| Crystal | Space group | Method | Result |
|---|---|---|---|
| orthorhombic ThCu3Al2 | Cmmm, #65 | DFT (r2SCAN) | electronic DOS at the Fermi energy 0.34 per eV per atom |
| monoclinic VMo3Rh6 | P2_1/m, #11 | DFT (r2SCAN) | magnetization 0.056 T; spin polarisation P(EF) 5 % |
| La2YRhO6 | P21/c | DFT (r2SCAN) | ratio of bulk to shear moduli (K/G) 2.72; longitudinal sound velocity 6.08 km/s; transverse elastic wave velocity vt 3.02 km/s; mean sound speed 3.39 km/s; Debye temperature (ΘD) 421 K; minimum lattice thermal conductivity κ_min 1.2 W/(m·K) |
| monoclinic ordered Rb0.5Li0.5VO3 | C2/c, #15 | r²SCAN + spin-orbit coupling | spin-orbit-induced spin splitting in the valence band 0.00 meV; linear-in-k valence-band spin-splitting parameter 0.00 eV Å; SOC-induced conduction-band spin splitting 0.00 meV; spin-splitting parameter α of the conduction band 0.00 eV Å |
| trigonal Bi3TeBr7 | P3m1, #156 | r²SCAN shifted to the HSE06 gap + spin-orbit coupling | RI (long-wavelength limit) 2.61; ion-clamped dielectric constant 6.82; refractive index n (λ = 589 nm) 3.34; Δn(λ → ∞) 0.129; double refraction for 589 nm light 0.613; lowest photon energy with direct absorption coefficient α_dir ≥ 1 μm⁻¹ 2.15 eV |
| orthorhombic Zr5Co2Bi2 | Cmce, #64 | DFT (r2SCAN) | magnetic moment 0.00 μB per atom |
| TiRhGe | Pnma | DFT (r2SCAN) | Vzz(Ti) -1.73 ×10²¹ V/m²; asymmetry parameter of the electric field gradient at Ti 0.37; modulus of the titanium nuclear quadrupole coupling e²Qq/h 10.3 MHz; frequency of the uppermost Ti NQR line 2.18 MHz; Vzz(Rh) -2.47 ×10²¹ V/m²; asymmetry parameter of the electric field gradient at Rh 0.82 |
| orthorhombic Ti3Nb | Amm2, #38 | DFT (r2SCAN) | Fermi-level DOS projected onto Ti 3d orbitals (per eV per Ti atom) 1.04; Fermi-level DOS projected onto Nb 4d orbitals (per eV per Nb atom) 0.89 |